Calculated properties

formula; space group; system; functional; remark; result
ScBiSb2S3Te3; Pm; -; r²SCAN; doubtful; onset of strong absorption (10 per μm) 1.524 eV
Cu2B2S3Se; Pc; under uniaxial strain of -1.5% in the [100] direction; r²SCAN; -; "onset of strong absorption (10 per μm) 3.040 eV; reflectance at 589 nm 26.76 %; refractive index at 589 nm 3.144; extinction coefficient at 589 nm 0.002; refractive index at 193 nm 2.556; extinction coefficient at 193 nm 1.188"
GaBr2; C2/m; at 6 GPa; LAK; -; "onset of strong absorption (10 per μm) 3.841 eV; reflectance at 589 nm 14.83 %; refractive index at 589 nm 2.252; extinction coefficient at 589 nm 0.000; refractive index at 193 nm 2.251; extinction coefficient at 193 nm 1.050"
CaReF6; R-3; under uniaxial strain of -2.4% in the [0001] direction; PBEsol; doubtful: the cell may not be fully relaxed; "onset of strong absorption (10 per μm) 5.688 eV; reflectance at 589 nm 4.107 %; refractive index at 589 nm 1.508; refractive index at 193 nm 1.574; extinction coefficient at 193 nm 0.907"